First-principles data

Calculations on the reaction Ru(chd)(CO)3 → Ru(chd)(CO)2* + CO* (Ru(chd)(CO)3 = tricarbonyl(1,3-cyclohexadiene)ruthenium) at a full inhibitor layer of aniline (bound by aniline → C6H6N* + ½ H2; 1.9 per nm²), less one molecule per cell, on clean (0001) surface of ruthenium (1.57 nm² cell, gas at 10 Pa) with transition-state theory on r2SCAN+rVV10 (remark: not checked against measurements; with estimated vibrations) yield a log10 of the net rate per site in s⁻¹, ignoring competing reactions (150 °C) of 4.2, a log10 of the net rate per site in s⁻¹, ignoring competing reactions (250 °C) of 4.0 and a log10 of the net rate per site in s⁻¹, ignoring competing reactions (350 °C) of 3.8.

Calculations on the reaction O-H* + MoO2Br2 → O-MoO2Br* + HBr at a full inhibitor layer of bis(dimethylamino)dimethylsilane (bound by SiMe2(NMe2)2 + H* → SiC4H12N* + C2H7N; 2.1 per nm²), less one molecule per cell, on amorphous SiO$_2$ with 4.1 OH/nm² (1.45 nm² cell, gas at 10 Pa) with transition-state theory on HSE06-D3(BJ)//r2SCAN+rVV10 (remark: not checked against measurements; a higher saddle may lie on the way; an unconfirmed saddle; one patch of a glass that a learned potential made; the reference layer relaxed to a lower form; the slab has a lower form; with estimated vibrations) yield a log10 of the net rate per site in s⁻¹, ignoring competing reactions (250 °C) of -0.3, a log10 of the net rate per site in s⁻¹, ignoring competing reactions (400 °C) of -0.5 and a log10 of the net rate per site in s⁻¹, ignoring competing reactions (550 °C) of -0.6.

Calculations on the reaction O-H* + MoCl5 → O-MoCl4* + HCl at a full inhibitor layer of hexafluoroacetylacetone (enol) (bound by Hhfac + OH* → C5HO2F6* + H2O; 2.7 per nm²) on amorphous Al$_2$O$_3$ with 7.2 OH/nm² (1.11 nm² cell, gas at 10 Pa) with transition-state theory on rev-vdW-DF2//r2SCAN+rVV10 (remark: not checked against measurements; one patch of a glass that a learned potential made; the slab has a lower form; with estimated vibrations) yield a log10 of the net rate per site in s⁻¹, ignoring competing reactions (250 °C) of -23.6, a log10 of the net rate per site in s⁻¹, ignoring competing reactions (400 °C) of -18.9 and a log10 of the net rate per site in s⁻¹, ignoring competing reactions (550 °C) of -15.9.

Calculations on the reaction Zr(NMe2)4 → Zr(NMe2)3* + NMe2* (Zr(NMe2)4 = tetrakis(dimethylamido)zirconium) at a full inhibitor layer of acetic acid (bound by AcOH → C2H3O2* + ½ H2; 7.4 per nm²), less one molecule per cell, on bare W(110) (1.48 nm² cell, gas at 10 Pa) with transition-state theory on rev-vdW-DF2//r2SCAN+rVV10 (remark: not checked against measurements; a higher saddle may lie on the way; from a constrained structure, not a true saddle; the inhibitors move aside, over an unknown barrier; the product can fall back, so it assumes a further step that takes 1 s; with estimated vibrations) yield a log10 of the net rate per site in s⁻¹, ignoring competing reactions (150 °C) of -39.9, a log10 of the net rate per site in s⁻¹, ignoring competing reactions (250 °C) of -33.7 and a log10 of the net rate per site in s⁻¹, ignoring competing reactions (350 °C) of -30.9.

Calculations on the reaction O-H* + HfCl4 → O-HfCl3* + HCl at a full inhibitor layer of bis(dimethylamino)dimethylsilane (bound by SiMe2(NMe2)2 + H* → SiC4H12N* + C2H7N; 1.7 per nm²), less one molecule per cell, on amorphous HfO2 with 6.7 OH per nm² (1.19 nm² cell, gas at 10 Pa) with transition-state theory on ωB97M-V//r2SCAN+rVV10 (remark: not checked against measurements; from a constrained structure, not a true saddle; one patch of a glass that a learned potential made; the true top may be higher; with estimated vibrations) yield a log10 of the net rate per site in s⁻¹, ignoring competing reactions (150 °C) of 1.2, a log10 of the net rate per site in s⁻¹, ignoring competing reactions (250 °C) of 3.4 and a log10 of the net rate per site in s⁻¹, ignoring competing reactions (350 °C) of 4.0.

Calculations on the reaction O-[C5H13O2Si]* + MoO2Cl2 → O-MoOCl2(O[C5H13O2Si])* at a full inhibitor layer of trimethoxy(propyl)silane (bound by Si(nPr)(OMe)3 + H* → SiC5H13O2* + CH4O; 2.0 per nm²) on amorphous TiO$_2$ with 4.1 OH/nm² (1.46 nm² cell, gas at 10 Pa) with transition-state theory on optB88-vdW//r2SCAN+rVV10 (remark: not checked against measurements; an unconfirmed saddle; one patch of a glass that a learned potential made; the product can fall back, so it assumes a further step that takes 1 s; with estimated vibrations) yield a log10 of the net rate per site in s⁻¹, ignoring competing reactions (250 °C) of -8.3, a log10 of the net rate per site in s⁻¹, ignoring competing reactions (400 °C) of -9.4 and a log10 of the net rate per site in s⁻¹, ignoring competing reactions (550 °C) of -10.2.

With transition-state theory on rev-vdW-DF2//r2SCAN+rVV10, we obtain for the reaction RuO4 → RuO4* (between the inhibitors) at a full inhibitor layer of butylamine (bound by BuNH2 → C4H10N* + ½ H2; 6.1 per nm²) on clean (111) surface of copper (1.48 nm² cell, gas at 10 Pa) (remark: not checked against measurements; from a constrained structure, not a true saddle; the adsorbed precursor is ionized, so this holds only at about one per cell; the top may be a constrained point on the way into the layer; with estimated vibrations) a log10 of the net rate per site in s⁻¹, ignoring competing reactions (150 °C) of -13.3, a log10 of the net rate per site in s⁻¹, ignoring competing reactions (250 °C) of -10.6 and a log10 of the net rate per site in s⁻¹, ignoring competing reactions (350 °C) of -8.8.

Calculations on the reaction N-H* + Mo(MeCp)(CO)2(NO) → N-Mo(CO)2(NO)* + MeCpH (Mo(MeCp)(CO)2(NO) = dicarbonyl(methylcyclopentadienyl)(nitrosyl)molybdenum) on amorphous Si$_3$N$_4$ surface with 4.3 NH$_2$ nm⁻² and 4.3 NH nm⁻² (1.16 nm² cell, gas at 10 Pa) with transition-state theory on HSE06-D3(BJ)//r2SCAN+rVV10 (remark: r2SCAN+rVV10 missed its lab check on sticking probabilities; its edge-sharing tetrahedra may be unusually reactive; one patch of a glass that a learned potential made; the slab has a lower form; with estimated vibrations) yield a log10 of the net rate per site in s⁻¹, ignoring competing reactions (150 °C) of -7.4, a log10 of the net rate per site in s⁻¹, ignoring competing reactions (250 °C) of -6.4, a log10 of the net rate per site in s⁻¹, ignoring competing reactions (350 °C) of -5.7 and a log10 of the net rate per site in s⁻¹, ignoring competing reactions (450 °C) of -5.2.